Simulation summary

A neutral Ag vacancy in Ba2AgCuTe2F2 (P-4m2) (32-atom cell, from the pure elements) was studied in r2SCAN+rVV10 (remark: doubtful: it includes the strain energy of another functional's geometry), where its E_form equals 0.29 eV.

Within r2SCAN+SOC, a neutral Ta-on-Zr antisite (site 3 of 3) in Zr₃TaWC₅ (Cm) (30-atom cell, from the pure elements) (remark: doubtful: it includes the strain energy of another functional's geometry) is found to have an E_form of 0.57 eV.